Simulation summary

* Sr2PbTi3O9 [P4/mmm], -1% biaxial strain in the (001) plane: DFT-r2SCAN (remark: doubtful: the result may have an error that comes from the set-up or the analysis) CBM effective mass 0.64 m_0